Calculated properties

RhLaGe3 (space group I4mm, no. 107) (geometry optimized at the r²SCAN level) was studied in HSE06 + Boltzmann transport with a constant mean free path (remark: the same calculation in r2SCAN missed its lab check), where its ordinary low-field Hall coefficient R_H for B ∥ a at 295 K (negative for electrons) equals 0.535 ×10⁻¹⁰ m³/C, its 295 K low-field ordinary Hall coefficient (B along c, electrons negative, holes positive) equals 2.83 ×10⁻¹⁰ m³/C and its direction-averaged initial slope dρ_H/dB of the ordinary Hall resistivity at 295 K (negative if electron-like) equals 1.30 ×10⁻¹⁰ m³/C.
Within r2SCAN+SOC + Boltzmann transport with a constant relaxation time, CoTe2 (space group P-3m1, no. 164) (geometry optimized at the r²SCAN level) (remark: the same calculation in r2SCAN missed its lab check on Hall coefficients for a constant mean free path; without dispersion, so weakly bound layers or chains may lie too far apart; so anisotropic that a polycrystal's value can lie far from the mean) is found to have an ordinary low-field Hall coefficient R_H for B ∥ a at 295 K (negative for electrons) of 1.28 ×10⁻¹⁰ m³/C, a 295 K low-field ordinary Hall coefficient (B along c, electrons negative, holes positive) of 2.31 ×10⁻¹⁰ m³/C and a direction-averaged initial slope dρ_H/dB of the ordinary Hall resistivity at 295 K (negative if electron-like) of 1.62 ×10⁻¹⁰ m³/C.
Sn2Ni4Ca (space group I4/mcm, no. 140) (geometry optimized at the r²SCAN level) was studied in r2SCAN+SOC + Boltzmann transport with a constant mean free path (remark: the same calculation in r2SCAN missed its lab check; so anisotropic that a polycrystal's value can lie far from the mean), where its ordinary low-field Hall coefficient R_H for B ∥ a at 295 K (negative for electrons) equals -2.04 ×10⁻¹⁰ m³/C, its 295 K low-field ordinary Hall coefficient (B along c, electrons negative, holes positive) equals -4.36 ×10⁻¹⁰ m³/C and its direction-averaged initial slope dρ_H/dB of the ordinary Hall resistivity at 295 K (negative if electron-like) equals -2.81 ×10⁻¹⁰ m³/C.
Pd2SrP2 (space group I4/mmm, no. 139) (geometry optimized at the r²SCAN level) was studied in r2SCAN + Boltzmann transport with a constant relaxation time (remark: this method missed its lab check on Hall coefficients for a constant mean free path; the mean Hall coefficient's sign depends on the scattering that is assumed), where its ordinary low-field Hall coefficient R_H for B ∥ a at 295 K (negative for electrons) equals -0.423 ×10⁻¹⁰ m³/C, its 295 K low-field ordinary Hall coefficient (B along c, electrons negative, holes positive) equals 0.306 ×10⁻¹⁰ m³/C and its direction-averaged initial slope dρ_H/dB of the ordinary Hall resistivity at 295 K (negative if electron-like) equals -0.180 ×10⁻¹⁰ m³/C.
Within r2SCAN + Boltzmann transport with a constant mean free path, Sn4Pt (space group Ccce, no. 68) (structure optimized with r2SCAN, axes chosen so that b > a > c) (remark: this method missed its lab check; a component's sign depends on the scattering that is assumed; the bands' parts of the mean Hall coefficient nearly cancel, so unequal scattering could change even its sign) is found to have an ordinary low-field Hall coefficient R_H for B ∥ a at 295 K (negative for electrons) of -4.46 ×10⁻¹⁰ m³/C, an ordinary Hall effect (OHE) coefficient in a weak b-axis magnetic field at 295 K (negative for electrons) of 7.78 ×10⁻¹⁰ m³/C, a 295 K low-field ordinary Hall coefficient (B along c, electrons negative, holes positive) of 4.17 ×10⁻¹⁰ m³/C and a direction-averaged initial slope dρ_H/dB of the ordinary Hall resistivity at 295 K (negative if electron-like) of 2.50 ×10⁻¹⁰ m³/C.
Within HSE06 + Boltzmann transport with a constant relaxation time, Sr3Ge2N2 (space group P21/m, no. 11) (r2SCAN-optimized geometry with lattice parameters b < a < c) (remark: the same calculation in r2SCAN missed its lab check on Hall coefficients for a constant mean free path; so anisotropic that a polycrystal's value can lie far from the mean; numerically unsure, as it hardly conducts in one direction) is found to have a direction-averaged initial slope dρ_H/dB of the ordinary Hall resistivity at 295 K (negative if electron-like) of 1.10 ×10⁻¹⁰ m³/C.
Within PBEsol + Boltzmann transport with a constant relaxation time, Heusler Zn2AuCu (space group Fm-3m, no. 225) (geometry optimized at the r²SCAN level) (remark: the same calculation in r2SCAN missed its lab check on Hall coefficients for a constant mean free path; the lattice has imaginary phonons at 295 K in one or more functionals) is found to have a weak-field ordinary Hall coefficient at 295 K of 0.417 ×10⁻¹⁰ m³/C.
Within HSE06 + Boltzmann transport with a constant relaxation time, AlTa3C2 MAX phase (geometry optimized at the r²SCAN level) (remark: the same calculation in r2SCAN missed its lab check on Hall coefficients for a constant mean free path; this method found a gap on its coarse mesh, which may be false) is found to have an ordinary low-field Hall coefficient R_H for B ∥ a at 295 K (negative for electrons) of 3.45 ×10⁻¹⁰ m³/C, a 295 K low-field ordinary Hall coefficient (B along c, electrons negative, holes positive) of -70.1 ×10⁻¹⁰ m³/C and a direction-averaged initial slope dρ_H/dB of the ordinary Hall resistivity at 295 K (negative if electron-like) of -21.1 ×10⁻¹⁰ m³/C.
tetragonal PdO (space group P42/mmc) (r2SCAN structure) was studied in r2SCAN + Boltzmann transport with a constant relaxation time (remark: this method missed its lab check on Hall coefficients for a constant mean free path; it has a gap, or nearly one, in some functional, so may be no metal; the mean Hall coefficient's sign depends on the scattering that is assumed), where its ordinary low-field Hall coefficient R_H for B ∥ a at 295 K (negative for electrons) equals -19.4 ×10⁻¹⁰ m³/C, its 295 K low-field ordinary Hall coefficient (B along c, electrons negative, holes positive) equals 27.7 ×10⁻¹⁰ m³/C and its direction-averaged initial slope dρ_H/dB of the ordinary Hall resistivity at 295 K (negative if electron-like) equals -3.71 ×10⁻¹⁰ m³/C.
Within r2SCAN+SOC + Boltzmann transport with a constant mean free path, CoAs2 (space group Pnnm, no. 58) (structure optimized with r2SCAN, axes chosen so that b > a > c) (remark: the same calculation in r2SCAN missed its lab check; a component's sign depends on the scattering that is assumed; so anisotropic that a polycrystal's value can lie far from the mean) is found to have an ordinary low-field Hall coefficient R_H for B ∥ a at 295 K (negative for electrons) of 0.252 ×10⁻¹⁰ m³/C, an ordinary Hall effect (OHE) coefficient in a weak b-axis magnetic field at 295 K (negative for electrons) of 0.034 ×10⁻¹⁰ m³/C, a 295 K low-field ordinary Hall coefficient (B along c, electrons negative, holes positive) of -1.50 ×10⁻¹⁰ m³/C and a direction-averaged initial slope dρ_H/dB of the ordinary Hall resistivity at 295 K (negative if electron-like) of -0.404 ×10⁻¹⁰ m³/C.
Within r2SCAN + Boltzmann transport with a constant mean free path, orthorhombic Mo2C (crystal structure from r2SCAN, cell edges a, c, b in order of increasing length) (remark: this method missed its lab check; the bands' parts of the mean Hall coefficient nearly cancel, so unequal scattering could change even its sign) is found to have an ordinary low-field Hall coefficient R_H for B ∥ a at 295 K (negative for electrons) of -3.19 ×10⁻¹⁰ m³/C, an ordinary Hall effect (OHE) coefficient in a weak b-axis magnetic field at 295 K (negative for electrons) of 1.24 ×10⁻¹⁰ m³/C, a 295 K low-field ordinary Hall coefficient (B along c, electrons negative, holes positive) of -1.28 ×10⁻¹⁰ m³/C and a direction-averaged initial slope dρ_H/dB of the ordinary Hall resistivity at 295 K (negative if electron-like) of -1.08 ×10⁻¹⁰ m³/C.
Within LAK + Boltzmann transport with a constant relaxation time, PtLa (space group Cmcm, no. 63) (crystal structure from r2SCAN, cell edges a, c, b in order of increasing length) (remark: the same calculation in r2SCAN missed its lab check on Hall coefficients for a constant mean free path) is found to have an ordinary low-field Hall coefficient R_H for B ∥ a at 295 K (negative for electrons) of -1.11 ×10⁻¹⁰ m³/C, an ordinary Hall effect (OHE) coefficient in a weak b-axis magnetic field at 295 K (negative for electrons) of -1.11 ×10⁻¹⁰ m³/C, a 295 K low-field ordinary Hall coefficient (B along c, electrons negative, holes positive) of -0.321 ×10⁻¹⁰ m³/C and a direction-averaged initial slope dρ_H/dB of the ordinary Hall resistivity at 295 K (negative if electron-like) of -0.846 ×10⁻¹⁰ m³/C.
Within LAK + Boltzmann transport with a constant mean free path, AlLu (space group Pbcm, no. 57) (structure optimized with r2SCAN, axes chosen so that b > a > c) (remark: the same calculation in r2SCAN missed its lab check; the mean Hall coefficient's sign depends on the scattering that is assumed) is found to have an ordinary low-field Hall coefficient R_H for B ∥ a at 295 K (negative for electrons) of -0.214 ×10⁻¹⁰ m³/C, an ordinary Hall effect (OHE) coefficient in a weak b-axis magnetic field at 295 K (negative for electrons) of -2.39 ×10⁻¹⁰ m³/C, a 295 K low-field ordinary Hall coefficient (B along c, electrons negative, holes positive) of 0.233 ×10⁻¹⁰ m³/C and a direction-averaged initial slope dρ_H/dB of the ordinary Hall resistivity at 295 K (negative if electron-like) of -0.791 ×10⁻¹⁰ m³/C.
CuS2 (space group Pnnm, no. 58) (structure optimized with r2SCAN, axes chosen so that b > a > c) was studied in LAK + Boltzmann transport with a constant mean free path (remark: the same calculation in r2SCAN missed its lab check), where its ordinary low-field Hall coefficient R_H for B ∥ a at 295 K (negative for electrons) equals 1.02 ×10⁻¹⁰ m³/C, its ordinary Hall effect (OHE) coefficient in a weak b-axis magnetic field at 295 K (negative for electrons) equals 1.79 ×10⁻¹⁰ m³/C, its 295 K low-field ordinary Hall coefficient (B along c, electrons negative, holes positive) equals 2.22 ×10⁻¹⁰ m³/C and its direction-averaged initial slope dρ_H/dB of the ordinary Hall resistivity at 295 K (negative if electron-like) equals 1.68 ×10⁻¹⁰ m³/C.
vasilite (Pd16S7) (geometry optimized at the r²SCAN level) was studied in PBEsol + Boltzmann transport with a constant mean free path (remark: the same calculation in r2SCAN missed its lab check), where its weak-field ordinary Hall coefficient at 295 K equals 4.96 ×10⁻¹⁰ m³/C.
RuZr5Sb3 (space group P63/mcm, no. 193) (geometry optimized at the r²SCAN level) was studied in r2SCAN + Boltzmann transport with a constant relaxation time (remark: this method missed its lab check on Hall coefficients for a constant mean free path; the mean Hall coefficient's sign depends on the scattering that is assumed), where its ordinary low-field Hall coefficient R_H for B ∥ a at 295 K (negative for electrons) equals 5.09 ×10⁻¹⁰ m³/C, its 295 K low-field ordinary Hall coefficient (B along c, electrons negative, holes positive) equals -13.3 ×10⁻¹⁰ m³/C and its direction-averaged initial slope dρ_H/dB of the ordinary Hall resistivity at 295 K (negative if electron-like) equals -1.04 ×10⁻¹⁰ m³/C.
Within r2SCAN+SOC + Boltzmann transport with a constant mean free path, LuCuAs2 (space group P4/nmm) (r2SCAN structure) (remark: the same calculation in r2SCAN missed its lab check; the mean Hall coefficient's sign depends on the scattering that is assumed; so anisotropic that a polycrystal's value can lie far from the mean) is found to have an ordinary low-field Hall coefficient R_H for B ∥ a at 295 K (negative for electrons) of -1.17 ×10⁻¹⁰ m³/C, a 295 K low-field ordinary Hall coefficient (B along c, electrons negative, holes positive) of 2.26 ×10⁻¹⁰ m³/C and a direction-averaged initial slope dρ_H/dB of the ordinary Hall resistivity at 295 K (negative if electron-like) of -0.027 ×10⁻¹⁰ m³/C.
Within r2SCAN+SOC + Boltzmann transport with a constant relaxation time, Ir3MgSi7 (space group R-3c, no. 167) (geometry optimized at the r²SCAN level) (remark: the same calculation in r2SCAN missed its lab check on Hall coefficients for a constant mean free path) is found to have an ordinary low-field Hall coefficient R_H for B ∥ a at 295 K (negative for electrons) of 7.22 ×10⁻¹⁰ m³/C, a 295 K low-field ordinary Hall coefficient (B along c, electrons negative, holes positive) of 9.86 ×10⁻¹⁰ m³/C and a direction-averaged initial slope dρ_H/dB of the ordinary Hall resistivity at 295 K (negative if electron-like) of 8.10 ×10⁻¹⁰ m³/C.
HgMg3 (space group P63/mmc, no. 194) (geometry optimized at the r²SCAN level) was studied in r2SCAN+SOC + Boltzmann transport with a constant relaxation time (remark: the same calculation in r2SCAN missed its lab check on Hall coefficients for a constant mean free path; a component's sign depends on the scattering that is assumed), where its ordinary low-field Hall coefficient R_H for B ∥ a at 295 K (negative for electrons) equals -6.93 ×10⁻¹⁰ m³/C, its 295 K low-field ordinary Hall coefficient (B along c, electrons negative, holes positive) equals -0.023 ×10⁻¹⁰ m³/C and its direction-averaged initial slope dρ_H/dB of the ordinary Hall resistivity at 295 K (negative if electron-like) equals -4.63 ×10⁻¹⁰ m³/C.
RuScGe (space group P-62m, no. 189) (geometry optimized at the r²SCAN level) was studied in LAK + Boltzmann transport with a constant mean free path (remark: the same calculation in r2SCAN missed its lab check; the mean Hall coefficient's sign depends on the scattering that is assumed; so anisotropic that a polycrystal's value can lie far from the mean; numerically unsure, as it hardly conducts in one direction), where its ordinary low-field Hall coefficient R_H for B ∥ a at 295 K (negative for electrons) equals -16.9 ×10⁻¹⁰ m³/C, its 295 K low-field ordinary Hall coefficient (B along c, electrons negative, holes positive) equals -21.2 ×10⁻¹⁰ m³/C and its direction-averaged initial slope dρ_H/dB of the ordinary Hall resistivity at 295 K (negative if electron-like) equals -18.3 ×10⁻¹⁰ m³/C.
Ni3Mg2P (space group R-3m, no. 166) (geometry optimized at the r²SCAN level) was studied in HSE06 + Boltzmann transport with a constant relaxation time (remark: the same calculation in r2SCAN missed its lab check on Hall coefficients for a constant mean free path; so anisotropic that a polycrystal's value can lie far from the mean), where its ordinary low-field Hall coefficient R_H for B ∥ a at 295 K (negative for electrons) equals -1.77 ×10⁻¹⁰ m³/C, its 295 K low-field ordinary Hall coefficient (B along c, electrons negative, holes positive) equals -4.21 ×10⁻¹⁰ m³/C and its direction-averaged initial slope dρ_H/dB of the ordinary Hall resistivity at 295 K (negative if electron-like) equals -2.58 ×10⁻¹⁰ m³/C.
Within PBEsol + Boltzmann transport with a constant mean free path, Nb3B3C (space group Cmcm, no. 63) (structure optimized with r2SCAN, axes chosen so that b > a > c) (remark: the same calculation in r2SCAN missed its lab check; so anisotropic that a polycrystal's value can lie far from the mean) is found to have an ordinary low-field Hall coefficient R_H for B ∥ a at 295 K (negative for electrons) of -4.58 ×10⁻¹⁰ m³/C, an ordinary Hall effect (OHE) coefficient in a weak b-axis magnetic field at 295 K (negative for electrons) of -1.10 ×10⁻¹⁰ m³/C, a 295 K low-field ordinary Hall coefficient (B along c, electrons negative, holes positive) of -4.24 ×10⁻¹⁰ m³/C and a direction-averaged initial slope dρ_H/dB of the ordinary Hall resistivity at 295 K (negative if electron-like) of -3.31 ×10⁻¹⁰ m³/C.
Within r2SCAN + Boltzmann transport with a constant relaxation time, SnAgLi2 (space group F-43m, no. 216) (geometry optimized at the r²SCAN level) (remark: this method missed its lab check on Hall coefficients for a constant mean free path) is found to have a weak-field ordinary Hall coefficient at 295 K of 2.14 ×10⁻¹⁰ m³/C.
Pb3InZr5 (space group P63/mcm, no. 193) (geometry optimized at the r²SCAN level) was studied in LAK + Boltzmann transport with a constant relaxation time (remark: the same calculation in r2SCAN missed its lab check on Hall coefficients for a constant mean free path; so anisotropic that a polycrystal's value can lie far from the mean), where its ordinary low-field Hall coefficient R_H for B ∥ a at 295 K (negative for electrons) equals -2.18 ×10⁻¹⁰ m³/C, its 295 K low-field ordinary Hall coefficient (B along c, electrons negative, holes positive) equals -4.21 ×10⁻¹⁰ m³/C and its direction-averaged initial slope dρ_H/dB of the ordinary Hall resistivity at 295 K (negative if electron-like) equals -2.86 ×10⁻¹⁰ m³/C.
TiPdGe (space group P-62m) (r2SCAN structure) was studied in LAK + Boltzmann transport with a constant mean free path (remark: the same calculation in r2SCAN missed its lab check; the mean Hall coefficient's sign depends on the scattering that is assumed), where its ordinary low-field Hall coefficient R_H for B ∥ a at 295 K (negative for electrons) equals -5.48 ×10⁻¹⁰ m³/C, its 295 K low-field ordinary Hall coefficient (B along c, electrons negative, holes positive) equals -1.70 ×10⁻¹⁰ m³/C and its direction-averaged initial slope dρ_H/dB of the ordinary Hall resistivity at 295 K (negative if electron-like) equals -4.22 ×10⁻¹⁰ m³/C.
SrNi2Al9 (space group P6/mmm) (r2SCAN structure) was studied in PBEsol + Boltzmann transport with a constant relaxation time (remark: the same calculation in r2SCAN missed its lab check on Hall coefficients for a constant mean free path; the mean Hall coefficient's sign depends on the scattering that is assumed), where its ordinary low-field Hall coefficient R_H for B ∥ a at 295 K (negative for electrons) equals 4.64 ×10⁻¹⁰ m³/C, its 295 K low-field ordinary Hall coefficient (B along c, electrons negative, holes positive) equals 0.925 ×10⁻¹⁰ m³/C and its direction-averaged initial slope dρ_H/dB of the ordinary Hall resistivity at 295 K (negative if electron-like) equals 3.40 ×10⁻¹⁰ m³/C.
Within PBEsol + Boltzmann transport with a constant mean free path, SrNi2Ge (space group P63/mmc) (r2SCAN structure) (remark: the same calculation in r2SCAN missed its lab check; so anisotropic that a polycrystal's value can lie far from the mean) is found to have an ordinary low-field Hall coefficient R_H for B ∥ a at 295 K (negative for electrons) of -1.14 ×10⁻¹⁰ m³/C, a 295 K low-field ordinary Hall coefficient (B along c, electrons negative, holes positive) of 0.583 ×10⁻¹⁰ m³/C and a direction-averaged initial slope dρ_H/dB of the ordinary Hall resistivity at 295 K (negative if electron-like) of -0.565 ×10⁻¹⁰ m³/C.
Pt2LuSi (space group Pnma, no. 62) (r2SCAN-relaxed structure, c < b < a) was studied in r2SCAN+SOC + Boltzmann transport with a constant relaxation time (remark: the same calculation in r2SCAN missed its lab check on Hall coefficients for a constant mean free path), where its ordinary low-field Hall coefficient R_H for B ∥ a at 295 K (negative for electrons) equals -2.21 ×10⁻¹⁰ m³/C, its ordinary Hall effect (OHE) coefficient in a weak b-axis magnetic field at 295 K (negative for electrons) equals -5.47 ×10⁻¹⁰ m³/C, its 295 K low-field ordinary Hall coefficient (B along c, electrons negative, holes positive) equals -0.953 ×10⁻¹⁰ m³/C and its direction-averaged initial slope dρ_H/dB of the ordinary Hall resistivity at 295 K (negative if electron-like) equals -2.88 ×10⁻¹⁰ m³/C.
PbMgCa (space group Pnma, no. 62) (r2SCAN-optimized geometry with lattice parameters b < a < c) was studied in HSE06 + Boltzmann transport with a constant mean free path (remark: the same calculation in r2SCAN missed its lab check; its Fermi surface is small, so slight doping could change this greatly), where its ordinary low-field Hall coefficient R_H for B ∥ a at 295 K (negative for electrons) equals -1280 ×10⁻¹⁰ m³/C, its ordinary Hall effect (OHE) coefficient in a weak b-axis magnetic field at 295 K (negative for electrons) equals 772 ×10⁻¹⁰ m³/C, its 295 K low-field ordinary Hall coefficient (B along c, electrons negative, holes positive) equals 519 ×10⁻¹⁰ m³/C and its direction-averaged initial slope dρ_H/dB of the ordinary Hall resistivity at 295 K (negative if electron-like) equals 3.26 ×10⁻¹⁰ m³/C.
Within r2SCAN+SOC + Boltzmann transport with a constant relaxation time, rock-salt YS (geometry optimized at the r²SCAN level) (remark: the same calculation in r2SCAN missed its lab check on Hall coefficients for a constant mean free path) is found to have a weak-field ordinary Hall coefficient at 295 K of -2.23 ×10⁻¹⁰ m³/C.
Pd4Y3 (space group R-3, no. 148) (geometry optimized at the r²SCAN level) was studied in PBEsol + Boltzmann transport with a constant mean free path (remark: the same calculation in r2SCAN missed its lab check; the mean Hall coefficient's sign depends on the scattering that is assumed), where its ordinary low-field Hall coefficient R_H for B ∥ a at 295 K (negative for electrons) equals -0.011 ×10⁻¹⁰ m³/C, its 295 K low-field ordinary Hall coefficient (B along c, electrons negative, holes positive) equals 2.31 ×10⁻¹⁰ m³/C and its direction-averaged initial slope dρ_H/dB of the ordinary Hall resistivity at 295 K (negative if electron-like) equals 0.761 ×10⁻¹⁰ m³/C.
Within PBEsol + Boltzmann transport with a constant relaxation time, ThSi2-type BaGe2 (geometry optimized at the r²SCAN level) (remark: the same calculation in r2SCAN missed its lab check on Hall coefficients for a constant mean free path) is found to have an ordinary low-field Hall coefficient R_H for B ∥ a at 295 K (negative for electrons) of 3.50 ×10⁻¹⁰ m³/C, a 295 K low-field ordinary Hall coefficient (B along c, electrons negative, holes positive) of 1.88 ×10⁻¹⁰ m³/C and a direction-averaged initial slope dρ_H/dB of the ordinary Hall resistivity at 295 K (negative if electron-like) of 2.96 ×10⁻¹⁰ m³/C.